PBEsol predicts that Lu_Zr (site 3 of 3) in Zr₃HfS₆Se₂ (space group P2/m, No. 10) (1-in-6 replacement) (remark: doubtful: it includes the strain energy of another functional's geometry) has a substitution energy of 0.2 eV.

HSE06 gives Na substituting for Rb (8-fold site) in Rb4CdCl6 (space group R-3c) (1 in 16) a substitution energy of 0.8 eV.

AM05 predicts that Si substituting for Al (6-fold site) in Ba3Mg2Al7 (space group R-3m) (1 in 28) (remark: doubtful: it includes the strain energy of another functional's geometry) has a substitution energy of -0.1 eV.

r2SCAN gives Ge_Sn in barium iridium tin silicide Ba₂Ir₂SnSi (space group P4mm, No. 99) (1-in-4 replacement) (remark: doubtful: it includes the strain energy of another functional's geometry) a substitution energy of -0.7 eV.

PBEsol predicts that Sn substituting for Ge in PdNiGe (space group P4/nmm) (1 in 8) has a substitution energy of 0.6 eV.

r2SCAN predicts that Sn_Co in CaF2-type CoSi₂ (1-in-8 replacement) has a substitution energy of 4.1 eV.

PET-OMat-S (machine-learned potential) gives Bi substituting for S in BeCd3S4 (space group P-43m) (1 in 16) a substitution energy of 3.2 eV.

r2SCAN predicts that Pd_Pt in BaPt₂Zn₄ intermetallic (space group P4₂/mnm, No. 136) (1-in-8 replacement) has a substitution energy of 0.4 eV.

r2SCAN gives Se_O (next to 1 Ni and 2 W) in wolframite WNiO₄ (1-in-16 replacement) (remark: not the ground state) a substitution energy of 5.0 eV.

LDA predicts that As_Se (site 4 of 4) in Ga₃Se₂S (space group P3m1, No. 156) (1-in-12 replacement) (remark: doubtful: it includes the strain energy of another functional's geometry) has a substitution energy of 1.6 eV.

r2SCAN gives Mo_Co in hafnium cobalt silicide HfCoSi (space group Pnma, No. 62) (1-in-8 replacement) a substitution energy of 1.3 eV.

r2SCAN gives Zn_Hg (site 3 of 5) in cadmium mercury telluride CdHg₅Te₆ (space group P1, No. 1) (1-in-10 replacement) a substitution energy of -0.6 eV.

r2SCAN gives B_Be (site 1 of 2) in magnesium beryllium telluride MgBe₂Te₃ (space group Cc, No. 9) (1-in-12 replacement) a substitution energy of 3.6 eV.

r²SCAN+D3(BJ)-ATM predicts that Ir_Si (site 2 of 5) in 15R-SiC (1-in-20 replacement) has a substitution energy of 4.8 eV.

LDA predicts that Ge_B in AlGaBN₃ (space group P2₁, No. 4) (1-in-6 replacement) (remark: doubtful: it includes the strain energy of another functional's geometry) has a substitution energy of 4.8 eV.

HSE06 gives Pb substituting for In in HgInCl (space group I4/mmm) (1 in 10) (remark: doubtful: it includes the strain energy of another functional's geometry) a substitution energy of 0.5 eV.

OFR2 predicts that Al_Fe in V₃Fe intermetallic (space group Pm-3n, No. 223) (1-in-8 replacement) (remark: doubtful: it includes the strain energy of another functional's geometry) has a substitution energy of 0.0 eV.

LDA gives Cd substituting for Pb (3-fold site) in Pb3O4 (space group P42/mbc) (1 in 12) (remark: doubtful: it includes the strain energy of another functional's geometry) a substitution energy of 0.9 eV.

HSE06 predicts that Fe_Mo (site 4 of 4) in ordered MoS₁.₅Te₀.₅ (space group Pmm2, No. 25) (1-in-8 replacement) (remark: doubtful: it includes the strain energy of another functional's geometry) has a substitution energy of 3.6 eV.

LDA gives Ru_Ga in zinc blende GaN (1-in-16 replacement) (remark: doubtful: it includes the strain energy of another functional's geometry) a substitution energy of 4.8 eV.

mBEEF gives Si_Al (site 1 of 2) in Ta₂Ru₅Al₃ intermetallic (space group P-1, No. 2) (1-in-9 replacement) (remark: doubtful: it includes the strain energy of another functional's geometry) a substitution energy of 0.2 eV.

HSE06+D3(BJ) predicts that F_O (site 4 of 6) in vanadium oxide VO₃ (space group C2/m, No. 12) (1-in-24 replacement) (remark: doubtful: it includes the strain energy of another functional's geometry) has a substitution energy of -0.6 eV.

LDA gives In_Zn in magnesium zinc sulfide MgZn₂S₃ (space group Cm, No. 8) (1-in-10 replacement) (remark: doubtful: it includes the strain energy of another functional's geometry) a substitution energy of 1.8 eV.

r²SCAN+D3(BJ) gives a vanadium substitutional on titanium in TiZr₂GeO₈ (space group C222, No. 21) (1-in-4 replacement) (remark: doubtful: it includes the strain energy of another functional's geometry) a substitution energy of 2.5 eV.